Q: What does r2SCAN+rVV10 give for HfTiMo$_2$N$_4$(010) surface [C2/m] (5.8 Å thick layer)?
A: The specific surface energy is 2.5 J m-2.

Task: estimate the TM result for Ca$_2$MgIn$_6$(11$\bar{2}$0) surface [P$\bar{3}$m1] (9.6 Å thick layer) (remark: doubtful: it includes the strain energy of another functional's geometry).
Answer: specific surface energy 0.9 J m-2

Q: What does SevenNet-0 (machine-learned potential) give for MgY$_2$F$_8$(001) surface [C2/m] (12.9 Å thick layer)?
A: The specific surface energy is 0.6 J m-2.

Task: estimate the HSE12s result for the (101) surface of Rh5Zn [P4/mmm] (10.5 Å film) (remark: doubtful: it includes the strain energy of another functional's geometry).
Answer: specific surface energy 2.3 J m-2

Q: What does MACE-MPA-0 (machine-learned potential) give for Zr$_6$ZnSb$_2$(10$\bar{1}$0) surface [P$\bar{6}$2m] (19.8 Å thick layer)?
A: The specific surface energy is 1.3 J m-2.

Task: estimate the HSE result for the (11-20) surface of HfNbInC [P-3m1] (6.4 Å film) (remark: doubtful: it includes the strain energy of another functional's geometry).
Answer: specific surface energy 2.3 J m-2

Q: What does MACE-MPA-0 (machine-learned potential) give for Mg$_2$TiAu$_3$(110) surface [P4/mmm] (4.5 Å thick layer)?
A: The specific surface energy is 0.9 J m-2.

Q: What does PBEsol+U give for AcZnPO(100) surface [P4/nmm] (18.3 Å thick layer) (remark: doubtful: it includes the strain energy of another functional's geometry)?
A: The specific surface energy is 0.9 J m-2.

Task: estimate the HSE result for BaLaAu$_2$Sn$_2$(11$\bar{2}$0) surface [P$\bar{3}$m1] (7.2 Å thick layer) (remark: doubtful: it includes the strain energy of another functional's geometry).
Answer: specific surface energy 0.9 J m-2

Task: estimate the MACE-MPA-0 (machine-learned potential) result for Ti$_3$Ir$_2$Zn$_3$(10$\bar{1}$0) surface [P$\bar{6}$2m] (12.0 Å thick layer).
Answer: specific surface energy 2.0 J m-2

Task: estimate the EAM (force field) result for ruthenium(0001) surface [R$\bar{3}$m] (10.7 Å thick layer).
Answer: specific surface energy 2.9 J m-2

Task: estimate the MACE-MPA-0 (machine-learned potential) result for TiTa$_2$Ru$_5$Al$_2$(101) surface [P4/mmm] (12.1 Å thick layer).
Answer: specific surface energy 2.8 J m-2

Task: estimate the r²SCAN result for the (100) surface of Ag2SnS2Te [Cmc21] (6.1 Å film).
Answer: specific surface energy 0.2 J m-2

Q: What does r2SCAN+SOC give for YZrGe(100) surface [P4/nmm] (12.4 Å thick layer) (remark: doubtful: it includes the strain energy of another functional's geometry)?
A: The specific surface energy is 1.6 J m-2.

Task: estimate the BEEF-vdW result for the (11-20) surface of Sc3Zn2Ga [P-3m1] (7.0 Å film) (remark: doubtful: it includes the strain energy of another functional's geometry).
Answer: specific surface energy 1.3 J m-2

Q: What does HSE12 give for CoNi$_5$(110) surface [P4/mmm] (3.5 Å thick layer) (remark: doubtful: it includes the strain energy of another functional's geometry)?
A: The specific surface energy is 1.2 J m-2.

Task: estimate the GGA-PBEsol result for Ti$_2$Cu$_3$Al(100) surface [Cmmm] (6.2 Å thick layer).
Answer: specific surface energy 1.9 J m-2

Q: What does PET-MAD-S 1.6 (machine-learned potential) give for Au$_2$AgZn(11$\bar{2}$0) surface [R$\bar{3}$m] (13.1 Å thick layer)?
A: The specific surface energy is 1.0 J m-2.

Q: What does HSE give for the (010) surface of Ti3Se [Cmcm] (4.7 Å film) (remark: doubtful: it includes the strain energy of another functional's geometry)?
A: The specific surface energy is 2.0 J m-2.

Q: What does r²SCAN give for the (100) surface of LaRu2SiAs [I4mm] (8.4 Å film)?
A: The specific surface energy is 1.8 J m-2.

Task: estimate the r2SCAN+rVV10 result for BaCoF$_6$(11$\bar{2}$0) surface [R$\bar{3}$m] (10.9 Å thick layer).
Answer: specific surface energy 0.4 J m-2

Q: What does r²SCAN give for Ir$_4$CuAl$_5$(110) surface [P4/mmm] (4.2 Å thick layer)?
A: The specific surface energy is 2.1 J m-2.

Q: What does HSEsol give for Ca$_3$Ga$_4$Al$_2$(010) surface [C2/m] (6.6 Å thick layer) (remark: doubtful: it includes the strain energy of another functional's geometry)?
A: The specific surface energy is 1.1 J m-2.

Q: What does PET-MAD-S 1.6 (machine-learned potential) give for calcium nitride fluoride(001) surface [Fd$\bar{3}$m] (4.9 Å thick layer)?
A: The specific surface energy is 0.7 J m-2.